Simulation summary

hexagonal GaN, H<sub>i</sub>-H<sub>i</sub> pair, charge 0, atom: N with 4 Ga at 1.94 to 1.98 Å, 2.2 Å from the defect; DFT-r2SCAN; Bader charge of N (ground state): -1.61 e; change in the Bader charge of N (from the perfect crystal): 0.00 e
gaseous N,N'-diisopropylformamidine (HiPr-fmd), N atom (bonded to H and 2 C), isolated molecule; r2SCAN on r2SCAN+rVV10 geometries; Bader charge of N (ground state): -1.27 e; Bader charge of N (with the core hole, counting its charge): -1.20 e
β-Si<sub>3</sub>N<sub>4</sub>, N<sub>i</sub>, charge +1, on the N site with 3 Si at 1.73 Å, atom: N with 1 N at 1.24 Å and 2 Si at 1.77 to 1.86 Å, part of the defect; DFT-r2SCAN; Bader charge of N (ground state): -0.89 e
monoclinic HfO2(010) between TiN(001) electrodes with 3.7 more O per nm², N atom (bonded to 5 Ti at 1.98 to 2.35 Å; 2.5 Å from the defect's centre; in the electrode's outer plane) at interstitial N (1.7 Å into the monoclinic HfO2(010) from the electrode's outer plane) in a stack; DFT-r2SCAN (remark: one small model of the interface; includes a wider rearrangement of the stack); Bader charge of N (ground state): -1.61 e
wurtzite AlN in P6<sub>3</sub>mc, #186, vanadium atom occupying an Al lattice site, q = +2; DFT-r2SCAN; Bader charge of N (mean over 4 atoms 1.8 Å from the defect's centre): -1.95 e; Bader charge of N (one atom 3.1 Å from the defect's centre): -2.39 e; Bader charge of Al (mean over 6 atoms 3.1 Å from the defect's centre): 2.40 e; Bader charge of Al (mean over 4 atoms 3.2 Å from the defect's centre): 2.40 e
Ru(0001), with a quarter layer of O in hcp hollows (2×2), N atom (bonded to N, and to Ru of the surface) of intact adsorbed N2O, coverage 0.99 per nm²; r2SCAN on r2SCAN+rVV10 geometries (remark: at best metastable, as a reacted form is lower); Bader charge of N (ground state): 0.14 e; Bader charge of N (with the core hole, counting its charge): -0.53 e; adsorbate's gain of Bader electrons with the core hole (which overstates the charge transfer): 0.80
bare, unpassivated (110) RuAl, N atom (in C11H22HfN3; bonded to 2 C and Hf; one of 2 alike) of reacted HfCp(NMe2)3 (split into C11H22HfN3 (on Al and Ru) and H (on Ru)), adsorption density 1.00 nm⁻²; r2SCAN on r2SCAN+rVV10 geometries (remark: other products may be lower; the hole is probably overscreened in this small cell); Bader charge of N (with the core hole, counting its charge): -1.19 e; adsorbate's gain of Bader electrons with the core hole (which overstates the charge transfer): 0.66
diamond-cubic Ge, B<sub>Ge</sub>-N<sub>Ge</sub> pair, at the measured lattice, charge 0, atom: N with 3 Ge at 1.96 Å, part of the defect; DFT-r2SCAN; Bader charge of N (ground state): -1.37 e
TiN(111) with a complete O monolayer at the would-be N positions and 1/3 ML of H bound to O, N atom (bonded to 2 H and 2 C) of intact adsorbed HNMe2, adsorption density 1.08 nm⁻²; r2SCAN on r2SCAN+rVV10 geometries (remark: an idealized termination; at best metastable, as a reacted form is lower; the hole is probably overscreened in this small cell); Bader charge of N (with the core hole, counting its charge): -1.24 e; adsorbate's gain of Bader electrons with the core hole (which overstates the charge transfer): 0.66
surface of dried amorphous SiO<sub>2</sub>, with exposed Si atoms under strain and 1.4 free OH per square nanometre, N atom (in C4H13N2Si; bonded to 2 C and Si; one of 2 alike) of reacted SiH(NMe2)3 (split into C4H13N2Si (on O) and C2H6N (on Si)), adsorption density 0.69 nm⁻²; r2SCAN on r2SCAN+rVV10 geometries (remark: one small patch, and a learned potential made the glass; the surface is metastable, as it has a lower form; other products may be lower); Bader charge of N (ground state): -1.57 e; Bader charge of N (with the core hole, counting its charge): -1.34 e; adsorbate's gain of Bader electrons with the core hole (which overstates the charge transfer): 0.10; range of the initial-state N 1s shifts over the like atoms (highest less lowest): 0.32 eV
clean CoSi<sub>2</sub>(111) surface with Si–Co–Si trilayer termination, N atom (bonded to 2 C and Hf, and to Si of the surface; one of 3 alike) of intact adsorbed Hf(NEtMe)4, adsorption density 0.91 nm⁻²; r2SCAN on r2SCAN+rVV10 geometries; Bader charge of N (ground state): -1.49 e; Bader charge of N (with the core hole, counting its charge): -1.32 e; adsorbate's gain of Bader electrons with the core hole (which overstates the charge transfer): 0.54
hydroxyl-covered monoclinic ZrO<sub>2</sub>(-111) with a bridging OH density of 4.5 × 10¹⁴ cm⁻², N atom (in C9H17N2Zr; bonded to 2 C and Zr, and to Zr of the surface; one of 2 alike) of the adsorbed product of the step O-H* + ZrCp(NMe2)3 → O-Zr(C5H5)(NMe2)2* + HNMe2, adsorption density 0.75 nm⁻²; r2SCAN on r2SCAN+rVV10 geometries (remark: the product may have lower forms); Bader charge of N (ground state): -1.30 e; Bader charge of N (with the core hole, counting its charge): -1.21 e; adsorbate's gain of Bader electrons with the core hole (which overstates the charge transfer): 0.22; range of the initial-state N 1s shifts over the like atoms (highest less lowest): 0.10 eV
hydroxylated monoclinic HfO2(001), with 7.6 bridging OH per nm², N atom (in C6H18HfN3; bonded to 2 C and Hf; one of 2 alike) of the adsorbed product of the step O-H* + Hf(NMe2)4 → O-Hf(NMe2)3* + HNMe2, coverage 0.95 per nm²; r2SCAN on r2SCAN+rVV10 geometries (remark: the product may have lower forms); Bader charge of N (ground state): -1.29 e; Bader charge of N (with the core hole, counting its charge): -1.20 e; adsorbate's gain of Bader electrons with the core hole (which overstates the charge transfer): 0.17; range of the initial-state N 1s shifts over the like atoms (highest less lowest): 0.06 eV
pristine rhodium (111) substrate, N atom (in N2; bonded to N, and to Rh of the surface) of reacted N2O (split into N2 (on Rh) and O (on Rh)), adsorption density 1.01 nm⁻²; r2SCAN on r2SCAN+rVV10 geometries (remark: other products may be lower); Bader charge of N (ground state): -0.54 e; Bader charge of N (with the core hole, counting its charge): -0.77 e; adsorbate's gain of Bader electrons with the core hole (which overstates the charge transfer): 0.91
Ni3 Si1 in Pm-3m, #221, V_Ni–N complex, N at a site neighboring 5 Ni; DFT-r2SCAN; Bader charge of N: -0.96 e; Bader volume of N: 7.9 Å³
Si(100)-(2×1):H with H–Si–Si–H dimers, N atom (in N2, which has no bond to the surface; bonded to N; one of 2 alike) of reacted N2O (split into N2 (with no bond to the surface) and O (on Si)), adsorption density 0.85 nm⁻²; r2SCAN on r2SCAN+rVV10 geometries (remark: other products may be lower; less sure, as electrons probably drifted into a level that the hole pulls down; a charge-transfer final state, so the main line may lie higher); Bader charge of N (with the core hole, counting its charge): -0.59 e; adsorbate's gain of Bader electrons with the core hole (which overstates the charge transfer): 0.62